First-principles data

NaLi2TlTe3 in P4/mmm was studied in MACE-MPA-0 (machine-learned potential) (remark: doubtful: the cell and its end members may not have kept one structure), where its mixing energy relative to Li3TlTe3 and Na3TlTe3 in the Pm-3m structure equals 4.767 meV per atom.